Computed values

We ran rev-vdW-DF2 on a 5-layer stack of InSe in AbbA BccB AbbA BccB CaaC stacking (sites lettered from the bottom, anions in capitals) (remark: not checked against measurements; sensitive to the choice of valence shells) and found that its Δz between the facing atomic planes of layers 1 and 2 (bottom layer = 1) is 3.009 Å, its Δz between the facing atomic planes of layers 2 and 3 (bottom layer = 1) is 3.005 Å, its Δz between the facing atomic planes of layers 3 and 4 (bottom layer = 1) is 3.006 Å and its Δz between the facing atomic planes of layers 4 and 5 (bottom layer = 1) is 3.010 Å.
We ran DFT-LDA on a 4-layer stack of GaS in AbbA CaaC BccB CbbC stacking (sites lettered from the bottom, anions in capitals) (remark: not checked against measurements) and found that its Δz between the facing atomic planes of layers 1 and 2 (bottom layer = 1) is 3.014 Å, its Δz between the facing atomic planes of layers 2 and 3 (bottom layer = 1) is 3.012 Å and its Δz between the facing atomic planes of layers 3 and 4 (bottom layer = 1) is 3.059 Å.
We ran optB86b-vdW on a MoS2 multilayer of 6 layers stacked AbA CaC AbA BcB AbA BcB (sites lettered from the bottom, anions in capitals) (remark: not checked against measurements) and found that its Δz between the facing atomic planes of layers 1 and 2 (bottom layer = 1) is 3.039 Å, its Δz between the facing atomic planes of layers 2 and 3 (bottom layer = 1) is 3.036 Å, its Δz between the facing atomic planes of layers 3 and 4 (bottom layer = 1) is 3.035 Å, its Δz between the facing atomic planes of layers 4 and 5 (bottom layer = 1) is 3.036 Å and its Δz between the facing atomic planes of layers 5 and 6 (bottom layer = 1) is 3.039 Å.
We ran r2SCAN+rVV10 on a 3-layer stack of α-In2Se3-type In2S3 (fourfold side down) in AbBcA BaAcB AbBcA stacking (sites lettered from the bottom, anions in capitals) (remark: rough, as the gap is nearly or fully closed) and found that its Δz between the facing atomic planes of layers 1 and 2 (bottom layer = 1) is 2.997 Å and its Δz between the facing atomic planes of layers 2 and 3 (bottom layer = 1) is 2.994 Å.
We ran DFT-LDA on 5-layer MoSe2 film, AbA–CaC–BcB–CaC–AbA stacked from the bottom (sites lettered from the bottom, anions in capitals) (remark: not checked against measurements) and found that its Δz between the facing atomic planes of layers 1 and 2 (bottom layer = 1) is 3.040 Å, its Δz between the facing atomic planes of layers 2 and 3 (bottom layer = 1) is 3.049 Å, its Δz between the facing atomic planes of layers 3 and 4 (bottom layer = 1) is 3.049 Å and its Δz between the facing atomic planes of layers 4 and 5 (bottom layer = 1) is 3.040 Å.
When a 4-layer GaSe stack in AbbA BccB CaaC AccA stacking order (sites lettered from the bottom, anions in capitals) is calculated with rev-vdW-DF2 (remark: not checked against measurements; sensitive to the choice of valence shells), the Δz between the facing atomic planes of layers 1 and 2 (bottom layer = 1) is 3.214 Å, the Δz between the facing atomic planes of layers 2 and 3 (bottom layer = 1) is 3.211 Å and the Δz between the facing atomic planes of layers 3 and 4 (bottom layer = 1) is 3.255 Å.